{"compound": "ordered InP0.375As0.625", "space_group": "Pm, monoclinic", "system": "ordered Pm structure with 33% unlike-atom pairs", "method": "MACE-MPA-0 (machine-learned potential)", "energy relative to the Pm order with 46% unlike pairs [meV/atom]": 0.459}